r²SCAN predicts that ZrS₂ (P-3m1) has an average electron effective mass of 0.67 m₀.

r2SCAN+rVV10 gives SnGeO₃ (R-3) a ΔHf of -1.7 eV per atom.

HSE predicts that Pb₂ZrTiO₆ (I4mm) has a computed minimum direct energy gap of 3.95 eV, a mass density of 7.93 g cm⁻³ and an energy relative to competing phases of 41 meV atom⁻¹.

r²SCAN predicts that LiCa₄(BO₃)₃ (Cc) has a mass density of 2.92 g cm⁻³, an energy relative to competing phases of 29 meV atom⁻¹ and an E_coh of 6.20 eV per atom.

HSE06 with spin-orbit coupling gives Tl₃SbS₄ (I-43m) a ΔEg (smallest vertical gap minus band gap, HSE06 with SOC) of 0.03 eV and a HSE06 energy gap without minus with spin-orbit interaction of 0.36 eV.

r²SCAN predicts that Pt₂Zn (I4/mmm) has a ρ(300 K) of 4 uOhm cm.

r2SCAN+rVV10 predicts that Na₂CoAlO₄ (P2/m) has a cell volume per atom of 9 Å^3/atom.

a calculation of effective masses (r2SCAN on HSE06+D3's structure, without spin-orbit coupling) predicts that half-Heusler ScPtSb has a hole effective mass in the lightest direction of 0.37 m₀, a maximum eigenvalue of the hole effective-mass tensor of 0.37 m₀, a vertical energy spacing from the valence band edge to the next band below of 0.00 eV, a closest approach in energy of the next band to the lowest conduction band in the vicinity of the CBM of 0.78 eV and a minimum splitting between the top two valence bands near the VBM of 0.00 eV.